Computed values

CsLiHgF6 (P312) by r²SCAN (remark: doubtful: the cells may differ in a second way, such as a distortion that only some of them made, so their differences needn't come from the stated change) → average DOS within approximately ±0.4 eV of the Fermi level 0.604 states/eV per atom
FeCo5Zn2 (I4/mmm) by MS1 → total magnetic moment per atom 1.3 μ_B/atom
Heusler TiCo2Al, Co-site Cu (CuCo), 1 in 16 by GGA-PBEsol → average DOS within approximately ±0.4 eV of the Fermi level 0.591 states/eV per atom, spin polarisation in the vicinity of the Fermi level 26.24 %, total spin magnetic moment of the cell 5.978 μB, largest atomic spin magnetic moment 0.686 μB
MgCu2SnSe4 (Pmn21), Cu-site Zn (ZnCu), 1 in 8 by HSE (remark: doubtful) → theoretical maximum bandgap in the neighbourhood of the Fermi energy 0.925 eV